crystal	symmetry	functional	energy of formation [eV/atom]
CaCd2ZnTe4	R3m	SCAN+rVV10	-0.66
ScCa2BiO6	R3	DFT (LDA)	-2.67